Computed values

Crystal; System; Method; Remark; Result
bare Si(001) slab with the (2×1) reconstruction; band of the antisymmetric Si-Cl stretch of Cl bonded to Si (one mode per cell) at the reacting site after the step SiH2Cl2(g) → SiHCl2* + H* (at the two atoms of one dimer (bare Si and bare Ge)), cell covering 2.4 square nanometres; rev-vdW-DF2; "not checked against measurements; the product may have lower forms"; IR band intensity per simulation cell (electric field along the surface normal) 1.2 km/mol
α-cristobalite SiO2(101) with 4.9 single silanols per nm²; "band of the Si-O stretch of OH bonded to Si (mixed with the motion of the slab's own bonds; the lower in wavenumber of 2 such; one mode per cell) at the reacting site after the step O-H* + SiPh(OMe)3 → O-SiPh(OMe)2* + MeOH, 1.6 nm² cell"; PBEsol; "not checked against measurements; the product may have lower forms; rough, from few k-points"; total in-plane IR intensity per cell (both components added) 160 km/mol